Simulation summary

Cu (Fm-3m), S trapped at a vacancy, S next to 12 Cu
functional: r2SCAN meta-GGA
shortest S-Cu distance: 2.56 Å
distance of S from the nearest ideal Cu site (a vacated one): 0.00 Å